Relaxed structures from a DFT study of Zn on Si's site at the 30° Shockley partial in Si (Fd-3m)

They can include metastable forms and reference structures, such as a clean host or a free molecule. Learned potentials proposed many of the starting structures, and made any amorphous part.

The defect in the dipole's cell (Si575Zn, charge -2), relaxed in r2SCAN:
576
Lattice="20.5541 -18.8822 0.9265 19.5229 18.8822 -0.7957 0 0 15.3992" pbc="T T T"
Si 11.991 9.03 -0.315
Si 27.567 9.82 -0.269
Si 25.385 6.668 -0.177
Si 25.361 9.016 -0.186
Si 14.231 9.813 -0.2
Si 14.254 12.181 -0.18
Si 16.553 3.531 -0.084
Si 23.234 3.525 -0.071
Si 16.501 5.888 -0.149
Si 23.175 5.879 -0.124
Si 18.727 6.667 -0.122
Si 18.706 9.024 -0.138
Si 20.93 9.806 -0.134
Si 20.938 12.163 -0.107
Si 23.157 12.95 -0.134
Si 16.497 12.956 -0.116
Si 23.193 15.306 -0.068
Si 21.024 2.739 -0.044
Si 16.555 15.316 -0.045
Si 18.798 16.107 -0.019
Si 12.381 -0.412 0.14
Si 18.921 -0.397 0.082
Si 14.553 0.387 0.068
Si 21.126 0.384 0.062
Si 12.423 -2.78 0.264
Si 25.77 -2.736 0.256
Si 28.088 -6.66 0.408
Si 10.288 -6.038 0.432
Si 10.285 -3.729 0.434
Si 30.331 -5.857 0.534
Si 30.319 -3.486 0.46
Si 8.048 -6.73 0.552
Si 5.877 -2.774 0.668
Si 32.583 -2.727 0.83
Si 5.952 -0.392 0.846
Si 3.788 0.409 0.936
Si 39.547 -0.407 1.061
Si 37.354 0.395 1.107
Si 4.063 2.764 1.159
Si 6.331 3.53 1.242
Si 32.794 -0.378 1.262
Si 6.376 5.895 1.319
Si 33.102 3.599 1.423
Si 33.126 5.938 1.471
Si 8.626 6.648 1.521
Si 30.891 2.86 1.63
Si 28.699 6.708 1.597
Si 28.687 9.046 1.626
Si 10.88 9.828 1.593
Si 9.186 -0.625 1.713
Si 10.95 2.694 1.68
Si 13.136 5.879 1.682
Si 26.497 5.902 1.746
Si 15.356 9.031 1.738
Si 24.253 9.8 1.748
Si 13.175 3.516 1.762
Si 26.548 3.555 1.786
Si 19.844 5.88 1.812
Si 15.368 6.668 1.76
Si 22.062 6.663 1.801
Si 22.037 9.016 1.787
Si 17.589 9.811 1.784
Si 24.253 12.148 1.773
Si 17.604 12.171 1.811
Si 19.835 12.954 1.828
Si 28.784 -0.373 1.949
Si 24.464 0.384 1.949
Si 17.682 2.743 1.864
Si 24.353 2.742 1.858
Si 19.9 3.524 1.869
Si 19.886 15.312 1.898
Si 22.111 16.108 1.88
Si 15.599 -0.402 2.041
Si 22.264 -0.398 1.991
Si 11.246 0.367 2.035
Si 17.804 0.389 2.004
Si 17.959 -16.118 2.087
Si 20.184 -15.321 2.073
Si 20.237 -12.963 2.146
Si 20.183 -3.535 2.116
Si 15.727 -2.756 2.128
Si 22.4 -2.752 2.121
Si 15.814 -12.163 2.198
Si 22.467 -12.178 2.165
Si 15.819 -9.813 2.226
Si 22.487 -9.818 2.196
Si 18.035 -9.028 2.19
Si 24.719 -9.037 2.246
Si 18.017 -6.675 2.179
Si 24.712 -6.675 2.225
Si 13.57 -5.908 2.24
Si 20.233 -5.89 2.171
Si 13.529 -3.555 2.191
Si 26.905 -3.521 2.226
Si 11.385 -9.069 2.344
Si 26.943 -5.885 2.306
Si 9.17 -2.885 2.325
Si 29.129 -2.698 2.309
Si 30.859 0.602 2.256
Si 29.2 -9.852 2.407
Si 11.375 -6.731 2.368
Si 31.453 -6.679 2.481
Si 6.942 -5.957 2.496
Si 6.961 -3.619 2.543
Si 33.698 -5.906 2.666
Si 33.738 -3.538 2.734
Si 7.258 0.365 2.694
Si 36.008 -2.775 2.815
Si 2.717 -0.405 2.854
Si 0.526 0.399 2.904
Si 36.279 -0.417 3.026
Si 34.108 0.378 3.107
Si 7.478 2.706 3.149
Si 34.19 2.759 3.298
Si 32.022 6.71 3.417
Si 9.748 3.433 3.537
Si 29.787 3.707 3.528
Si 9.753 5.824 3.48
Si 29.782 6.017 3.536
Si 11.994 9.022 3.543
Si 11.991 6.643 3.585
Si 27.581 9.809 3.579
Si 14.319 2.734 3.728
Si 27.646 2.763 3.712
Si 16.495 5.883 3.701
Si 23.181 5.882 3.725
Si 18.721 6.665 3.728
Si 25.389 6.684 3.675
Si 18.705 9.023 3.711
Si 25.364 9.03 3.667
Si 14.231 9.814 3.653
Si 20.93 9.808 3.715
Si 14.251 12.184 3.677
Si 20.944 12.166 3.741
Si 16.494 12.955 3.741
Si 23.166 12.954 3.713
Si 21.027 2.742 3.805
Si 16.544 3.525 3.768
Si 23.236 3.527 3.778
Si 16.545 15.315 3.815
Si 23.215 15.311 3.776
Si 18.786 16.107 3.837
Si 18.951 -0.396 3.925
Si 25.521 -0.395 3.924
Si 14.438 0.383 3.947
Si 21.153 0.388 3.908
Si 27.7 0.392 3.862
Si 21.273 -16.115 3.991
Si 16.875 -15.319 4.036
Si 23.516 -15.321 4.018
Si 19.058 -2.75 4.03
Si 12.225 -0.43 4.045
Si 16.912 -12.962 4.104
Si 23.575 -12.961 4.093
Si 19.132 -12.174 4.081
Si 19.144 -9.817 4.112
Si 21.368 -9.032 4.118
Si 21.352 -6.675 4.105
Si 16.903 -5.894 4.105
Si 23.578 -5.895 4.135
Si 16.851 -3.541 4.053
Si 23.529 -3.537 4.072
Si 12.416 -2.776 4.122
Si 25.749 -2.743 4.115
Si 25.817 -12.185 4.161
Si 12.506 -9.84 4.24
Si 25.844 -9.817 4.185
Si 14.711 -9.033 4.161
Si 14.693 -6.683 4.154
Si 28.085 -9.036 4.304
Si 28.093 -6.656 4.258
Si 10.244 -5.917 4.289
Si 10.225 -3.556 4.298
Si 30.335 -3.448 4.298
Si 8.045 -6.727 4.403
Si 30.333 -5.838 4.359
Si 5.919 -2.792 4.51
Si 6.135 -0.43 4.632
Si 32.624 -2.735 4.659
Si 3.928 0.393 4.738
Si 30.925 0.608 4.711
Si 39.492 -0.406 4.948
Si 32.982 -0.401 5.015
Si 37.298 0.394 5.008
Si 4.083 2.757 4.999
Si 6.346 3.521 5.075
Si 33.129 3.607 5.247
Si 6.386 5.89 5.16
Si 33.135 5.945 5.319
Si 30.926 2.862 5.363
Si 8.632 6.649 5.366
Si 10.876 9.845 5.436
Si 10.923 2.679 5.546
Si 13.13 5.862 5.537
Si 28.693 6.721 5.499
Si 28.685 9.057 5.499
Si 13.161 3.496 5.618
Si 26.544 3.544 5.64
Si 26.496 5.898 5.593
Si 15.362 6.66 5.611
Si 22.061 6.664 5.648
Si 15.356 9.023 5.587
Si 22.036 9.017 5.636
Si 17.59 9.805 5.633
Si 24.249 9.807 5.598
Si 24.246 12.153 5.628
Si 28.983 -0.351 5.71
Si 17.684 2.744 5.711
Si 24.345 2.744 5.714
Si 19.9 3.528 5.718
Si 19.843 5.882 5.66
Si 17.61 12.165 5.659
Si 19.841 12.953 5.674
Si 19.895 15.311 5.741
Si 22.123 16.109 5.72
Si 15.627 -0.402 5.847
Si 17.82 0.391 5.827
Si 24.445 0.389 5.847
Si 17.95 -16.117 5.947
Si 20.179 -15.319 5.93
Si 22.247 -0.399 5.863
Si 20.234 -12.961 6
Si 15.822 -12.158 6.044
Si 22.464 -12.172 6.018
Si 22.488 -9.812 6.047
Si 18.037 -9.026 6.042
Si 18.015 -6.673 6.033
Si 20.232 -5.89 6.024
Si 13.535 -3.558 6.04
Si 20.179 -3.535 5.969
Si 15.732 -2.756 5.97
Si 22.395 -2.752 5.979
Si 11.09 0.347 5.987
Si 15.822 -9.809 6.076
Si 24.722 -9.029 6.098
Si 24.718 -6.665 6.076
Si 13.575 -5.911 6.083
Si 26.921 -3.503 6.078
Si 11.386 -9.071 6.17
Si 11.378 -6.734 6.169
Si 26.954 -5.872 6.155
Si 29.16 -2.684 6.156
Si 29.202 -9.85 6.256
Si 31.442 -6.652 6.328
Si 9.144 -2.874 6.304
Si 6.935 -5.959 6.351
Si 6.943 -3.622 6.422
Si 33.69 -5.896 6.522
Si 33.726 -3.527 6.605
Si 2.783 -0.404 6.648
Si 7.092 0.394 6.648
Si 35.991 -2.765 6.675
Si 0.593 0.399 6.709
Si 36.159 -0.4 6.921
Si 9.142 -0.622 6.96
Si 33.952 0.416 7.027
Si 7.448 2.724 7.02
Si 34.156 2.78 7.16
Si 9.746 5.83 7.333
Si 32.027 6.713 7.267
Si 9.732 3.442 7.393
Si 29.849 3.549 7.368
Si 29.825 5.907 7.378
Si 11.986 6.646 7.429
Si 11.994 9.024 7.384
Si 27.566 9.824 7.431
Si 25.379 6.68 7.519
Si 25.358 9.026 7.51
Si 14.232 9.811 7.499
Si 14.256 12.18 7.522
Si 14.333 2.733 7.577
Si 27.659 2.766 7.56
Si 16.552 3.531 7.617
Si 23.229 3.527 7.633
Si 16.5 5.888 7.551
Si 23.172 5.881 7.575
Si 18.726 6.668 7.579
Si 18.706 9.025 7.563
Si 20.93 9.807 7.566
Si 20.938 12.164 7.594
Si 16.5 12.954 7.583
Si 23.157 12.953 7.568
Si 23.192 15.308 7.633
Si 25.645 -0.386 7.745
Si 27.865 0.418 7.652
Si 21.02 2.74 7.655
Si 16.557 15.314 7.657
Si 18.801 16.107 7.679
Si 21.289 -16.115 7.834
Si 12.379 -0.413 7.841
Si 18.91 -0.398 7.78
Si 14.551 0.386 7.77
Si 21.112 0.385 7.764
Si 16.858 -15.32 7.892
Si 23.528 -15.322 7.858
Si 23.582 -12.962 7.937
Si 19.129 -12.174 7.933
Si 16.844 -3.538 7.905
Si 23.541 -3.527 7.922
Si 19.052 -2.751 7.883
Si 16.907 -12.961 7.957
Si 25.824 -12.189 8.005
Si 19.147 -9.816 7.962
Si 25.847 -9.819 8.033
Si 14.706 -9.035 8.012
Si 21.371 -9.029 7.969
Si 14.683 -6.685 8.006
Si 21.36 -6.671 7.955
Si 16.894 -5.892 7.957
Si 23.586 -5.886 7.986
Si 12.423 -2.78 7.965
Si 25.768 -2.737 7.971
Si 12.492 -9.823 8.09
Si 28.09 -6.651 8.113
Si 10.288 -6.037 8.132
Si 10.285 -3.728 8.134
Si 28.085 -9.034 8.153
Si 30.326 -5.825 8.217
Si 30.321 -3.43 8.177
Si 8.047 -6.727 8.252
Si 5.877 -2.773 8.368
Si 32.6 -2.711 8.532
Si 5.952 -0.392 8.546
Si 3.788 0.41 8.636
Si 39.564 -0.407 8.753
Si 37.378 0.396 8.801
Si 4.063 2.765 8.859
Si 6.332 3.531 8.941
Si 32.83 -0.367 8.964
Si 6.377 5.896 9.019
Si 33.111 3.606 9.128
Si 33.132 5.943 9.174
Si 8.626 6.651 9.219
Si 30.902 2.874 9.334
Si 28.699 6.716 9.305
Si 28.687 9.052 9.327
Si 10.879 9.837 9.279
Si 9.185 -0.626 9.416
Si 10.95 2.693 9.381
Si 13.136 5.879 9.382
Si 26.497 5.906 9.427
Si 15.355 9.031 9.439
Si 24.254 9.8 9.449
Si 13.175 3.515 9.463
Si 26.549 3.562 9.486
Si 19.844 5.88 9.512
Si 15.367 6.669 9.46
Si 22.062 6.663 9.502
Si 22.038 9.016 9.487
Si 17.588 9.811 9.485
Si 24.253 12.148 9.473
Si 17.604 12.171 9.513
Si 19.834 12.955 9.528
Si 17.682 2.743 9.564
Si 24.357 2.74 9.554
Si 19.9 3.525 9.571
Si 19.885 15.312 9.599
Si 22.111 16.109 9.581
Si 15.599 -0.401 9.743
Si 22.273 -0.395 9.674
Si 28.824 -0.345 9.663
Si 11.245 0.367 9.737
Si 17.804 0.39 9.706
Si 24.479 0.383 9.655
Si 17.963 -16.116 9.789
Si 20.187 -15.319 9.773
Si 20.24 -12.961 9.846
Si 20.189 -3.532 9.817
Si 15.728 -2.755 9.829
Si 22.407 -2.748 9.83
Si 15.819 -12.158 9.898
Si 22.469 -12.175 9.865
Si 15.822 -9.809 9.926
Si 22.489 -9.815 9.897
Si 18.038 -9.025 9.89
Si 24.722 -9.032 9.947
Si 18.019 -6.672 9.878
Si 24.717 -6.669 9.928
Si 13.571 -5.907 9.941
Si 20.236 -5.887 9.871
Si 13.529 -3.554 9.891
Si 26.916 -3.507 9.941
Si 30.908 0.621 9.946
Si 11.387 -9.067 10.045
Si 26.947 -5.874 10.012
Si 9.17 -2.886 10.026
Si 29.136 -2.674 10.043
Si 29.201 -9.849 10.106
Si 11.376 -6.729 10.068
Si 31.45 -6.666 10.171
Si 6.942 -5.958 10.197
Si 6.961 -3.619 10.244
Si 33.696 -5.9 10.362
Si 33.737 -3.534 10.445
Si 7.256 0.365 10.395
Si 36.009 -2.771 10.513
Si 2.716 -0.404 10.555
Si 0.525 0.399 10.605
Si 36.31 -0.417 10.713
Si 34.153 0.38 10.804
Si 7.477 2.706 10.849
Si 34.193 2.758 11.005
Si 32.024 6.712 11.119
Si 9.748 3.434 11.236
Si 29.787 3.704 11.234
Si 9.753 5.826 11.178
Si 29.787 6.011 11.237
Si 11.991 9.03 11.236
Si 11.989 6.65 11.28
Si 27.582 9.806 11.282
Si 14.32 2.735 11.429
Si 27.642 2.763 11.394
Si 16.495 5.884 11.402
Si 23.185 5.878 11.423
Si 18.722 6.665 11.429
Si 25.395 6.672 11.372
Si 18.705 9.023 11.411
Si 25.367 9.021 11.363
Si 14.229 9.817 11.352
Si 20.93 9.807 11.415
Si 14.247 12.187 11.377
Si 20.943 12.165 11.441
Si 16.49 12.958 11.44
Si 23.166 12.951 11.414
Si 21.033 2.741 11.503
Si 16.546 3.525 11.469
Si 23.243 3.524 11.479
Si 16.542 15.318 11.516
Si 23.214 15.309 11.477
Si 18.783 16.108 11.537
Si 18.963 -0.394 11.622
Si 25.571 -0.371 11.608
Si 14.44 0.385 11.649
Si 21.168 0.387 11.603
Si 27.743 0.429 11.58
Si 21.273 -16.115 11.691
Si 16.874 -15.316 11.736
Si 23.516 -15.321 11.718
Si 19.062 -2.749 11.73
Si 12.227 -0.43 11.746
Si 16.917 -12.959 11.804
Si 23.575 -12.961 11.793
Si 19.135 -12.171 11.78
Si 19.148 -9.813 11.812
Si 21.371 -9.029 11.818
Si 21.358 -6.67 11.804
Si 16.905 -5.892 11.805
Si 23.584 -5.886 11.837
Si 16.854 -3.539 11.753
Si 23.555 -3.525 11.776
Si 12.416 -2.776 11.822
Si 25.777 -2.723 11.838
Si 25.817 -12.184 11.86
Si 12.508 -9.839 11.94
Si 25.846 -9.817 11.885
Si 14.712 -9.03 11.861
Si 14.695 -6.681 11.853
Si 28.085 -9.03 12.002
Si 28.098 -6.65 11.963
Si 10.245 -5.918 11.99
Si 30.339 -5.826 12.049
Si 10.226 -3.557 11.997
Si 30.327 -3.443 12.043
Si 8.046 -6.73 12.104
Si 5.918 -2.792 12.211
Si 6.131 -0.43 12.333
Si 32.619 -2.718 12.359
Si 3.924 0.392 12.441
Si 30.932 0.576 12.368
Si 32.998 -0.383 12.683
Si 39.488 -0.406 12.651
Si 37.294 0.393 12.711
Si 4.082 2.756 12.699
Si 6.345 3.521 12.775
Si 33.117 3.614 12.947
Si 6.385 5.889 12.859
Si 30.938 2.82 13.042
Si 33.142 5.946 13.018
Si 8.631 6.649 13.064
Si 10.875 9.848 13.133
Si 10.923 2.68 13.245
Si 13.127 5.868 13.235
Si 28.696 6.711 13.201
Si 28.687 9.048 13.201
Si 13.16 3.5 13.317
Si 26.555 3.534 13.341
Si 26.499 5.886 13.294
Si 15.361 6.662 13.31
Si 22.065 6.661 13.347
Si 15.354 9.025 13.286
Si 22.037 9.014 13.335
Si 17.588 9.806 13.333
Si 24.253 9.797 13.298
Si 24.248 12.145 13.327
Zn 29.03 -0.368 13.436
Si 17.688 2.744 13.41
Si 24.356 2.739 13.412
Si 19.905 3.525 13.416
Si 19.847 5.88 13.359
Si 17.607 12.166 13.358
Si 19.838 12.953 13.374
Si 19.892 15.311 13.44
Si 22.121 16.108 13.421
Si 15.634 -0.401 13.547
Si 17.83 0.391 13.525
Si 24.471 0.385 13.538
Si 17.947 -16.119 13.646
Si 20.175 -15.321 13.63
Si 22.269 -0.396 13.558
Si 20.231 -12.964 13.699
Si 15.825 -12.153 13.742
Si 22.46 -12.177 13.718
Si 22.484 -9.819 13.747
Si 18.04 -9.023 13.741
Si 18.019 -6.67 13.732
Si 20.236 -5.887 13.723
Si 13.536 -3.558 13.739
Si 20.187 -3.532 13.667
Si 15.733 -2.756 13.669
Si 22.403 -2.75 13.676
Si 11.09 0.348 13.686
Si 15.826 -9.806 13.776
Si 24.715 -9.038 13.797
Si 24.716 -6.678 13.774
Si 13.576 -5.911 13.783
Si 26.966 -3.513 13.79
Si 11.386 -9.073 13.869
Si 11.379 -6.736 13.869
Si 26.941 -5.874 13.854
Si 29.182 -2.685 13.909
Si 29.201 -9.849 13.954
Si 31.439 -6.652 14.024
Si 9.144 -2.875 14.003
Si 6.936 -5.961 14.051
Si 6.943 -3.624 14.122
Si 33.685 -5.891 14.222
Si 33.721 -3.521 14.299
Si 7.092 0.394 14.348
Si 35.984 -2.763 14.375
Si 2.777 -0.405 14.352
Si 0.583 0.398 14.415
Si 36.138 -0.398 14.623
Si 9.142 -0.622 14.658
Si 33.927 0.417 14.718
Si 7.448 2.725 14.719
Si 34.148 2.779 14.854
Si 29.835 3.509 15.047
Si 9.745 5.831 15.032
Si 32.02 6.706 14.963
Si 9.732 3.443 15.092
Si 29.825 5.875 15.076
Si 11.985 6.65 15.13
Si 27.845 0.393 15.323
Si 14.333 2.735 15.275
Si 27.64 2.734 15.275
Si 21.285 -16.116 15.534
Si 25.646 -0.379 15.463
Si 16.852 -15.322 15.59
Si 23.526 -15.324 15.558
Si 23.579 -12.965 15.637
Si 19.126 -12.176 15.632
Si 16.845 -3.538 15.604
Si 23.546 -3.531 15.619
Si 19.053 -2.751 15.58
Si 16.904 -12.964 15.655
Si 25.822 -12.193 15.705
Si 19.145 -9.818 15.662
Si 25.844 -9.825 15.731
Si 14.704 -9.038 15.711
Si 21.369 -9.032 15.668
Si 14.683 -6.687 15.706
Si 21.359 -6.674 15.654
Si 16.894 -5.893 15.656
Si 23.584 -5.89 15.681
Si 12.49 -9.829 15.79
Si 28.082 -9.039 15.852
